First-principles data

Within optB88-vdW//rev-vdW-DF2, NH<sub>3</sub>(ads) → NH<sub>2</sub>(ads) + H(ads) on acetylacetonate-covered Ir(211) (1.6 ligands/nm²) (1.82 nm² cell, acac: acetylacetonate) (remark: the same calculation in rev-vdW-DF2 missed its lab check on clean surfaces' barriers; the layer has a lower arrangement that the search missed; counts from the reactant's rearranged layer; the search may have missed a lower arrangement of the layer) is found to have a reverse barrier referenced to the products adsorbed separately of 1.58 eV.